compound	space group	system	functional	remark	result
trimethyl(pyrrolidino)silane adsorbed on β-Si3N4(0001) with 6.0 F and 6.0 NH per nm²	-	adsorbed without dissociation, 0.67/nm²	r²SCAN+rVV10	not checked against measurements	adsorption energy (negative if bound) -0.58 eV
a free-standing (010) film of 6 cation layers cut from polar orthorhombic (Pca21) ZrO2	-	polar axis c, bare	r²SCAN+rVV10	not checked against measurements	surface stress along the cell's 5.08 Å edge (positive if tensile) -2.15 N/m; surface stress perpendicular to the cell's 5.08 Å edge (positive if tensile) 1.10 N/m; magnitude of the shear surface stress along the cell's 5.08 Å edge 0.01 N/m
alpha-Al2O3	R-3c	Cl migration by the interstitial mechanism, path: the lowest for long-range travel, charge +1	DFT-PBEsol	a rival form or path lies close; not checked against measurements	migration volume (positive if pressure raises the barrier) -1.3 Å³; slope of the migration barrier with tensile biaxial strain in the (001) plane 165 meV/%; slope of the migration barrier with tensile strain under uniaxial stress along [100] (minimum over orientations) -22 meV/%; slope of the migration barrier with tensile strain under uniaxial stress along [100] (maximum over orientations) 168 meV/%
hydroxylated bixbyite In2O3(111), with 3.4 bridging OH per nm²	-	etch step HCl(g) → Cl (on 1 In) + H (on 1 O) (HCl splitting its H-Cl bond, starting over In and O), lateral cell size: 1.78 nm²	r²SCAN+rVV10	not checked against measurements; no saddle was found	activation barrier (from the start of the path) 0.00 eV
monoclinic hafnia	No. 14	substitutional tungsten impurity at the hafnium site (W_{Hf}), charge 0, spin 1, about C1 symmetry, nucleus: W with 7 O at 2.02 to 2.19 Å, part of the defect and with the most spin	DFT-HSE06	-	net spin on the atom (in its Voronoi cell) 1.519 electrons; net s spin on the atom (in its PAW sphere) 0.071 electrons; net p spin on the atom (in its PAW sphere) 0.006 electrons; net d spin on the atom (in its PAW sphere) 1.443 electrons; net f spin on the atom (in its PAW sphere) 0.001 electrons
low-density non-crystalline InGaZnO4 (mass density 5.24 g/cm³)	-	O atom (bonded to 1 In, 1 Ga and 2 Zn; 2.67 Å from the defect) at interstitial H (charge -1; as H on metal; nearest metals Ga at 1.6 Å, In at 2.7 Å, Ga at 2.7 Å, Ga at 2.9 Å and Zn at 2.9 Å)	DFT-r2SCAN	such values missed their lab check; a learned potential made the glass; usually not the lowest form at this charge	quadrupole coupling C_Q of ¹⁷O -1.43 MHz; field-gradient asymmetry η 0.75
the gas-phase dissociative ionization e⁻ + Et2O → OEt⁺ (rearranged) + C2H5 + 2 e⁻	-	parent molecule: diethyl ether	r²SCAN-D4//ωB97X-D3(BJ)	-	thermochemical threshold energy at 0 K 9.62 eV
solid Ta(NEt2)5	-	molecular crystal, space group P1, 3 formula units per primitive cell, hypothetical packing copied from the Nb analogue	rev-vdW-DF2	-	density 1.466 g/cm³